Formula	Symmetry	Theory	L* value	a*	CIE b*	Chroma C*
RhZnSn	P4/nmm, no. 129	DFT-r2SCAN	66	10	-5	11